First-principles data

compound & symmetry & case & method & result \\
\hline
HfCdY2Rb4O8 & C2/m, #12 & - & G0W0@r2SCAN & calculated band gap by G0W0 5.04 eV \\
SrLa3Cr2Ru2O12 & Pmc21 & neutral O vacancy, O-rich & DFT (r2SCAN) & formation energy 3.84 eV \\